Computed values

Ga4BSb5 in R3m was studied in optB86b-vdW (remark: doubtful: it includes the strain energy of another functional's geometry), where its formation energy equals 0.08 eV/atom.
Mg2PbSiP4 in I-4 was studied in PET-OMat-S (machine-learned potential), where its formation energy equals -0.28 eV/atom.